DFT results

isotropic Eliashberg theory in PBEsol predicts that tetragonal NbTiHf2Ge2 (space group P42/mmc) has a superconducting temperature by isotropic Eliashberg theory of 0.8 K.
isotropic Eliashberg theory in PBEsol gives tetragonal FeLiP (space group P4/nmm) a superconducting temperature by isotropic Eliashberg theory of 0.0 K. Experimentally, FeLiP (P4/nmm) has a superconducting temperature of 6 K (111 type, approximate).
isotropic Eliashberg theory in PBEsol gives hexagonal TaPb3S2 (space group P-6m2) a superconducting temperature by isotropic Eliashberg theory of 6.0 K.
isotropic Eliashberg theory in PBEsol predicts that tetragonal Ni2ScP2 (space group I4/mmm) has a superconducting temperature by isotropic Eliashberg theory of 0.0 K.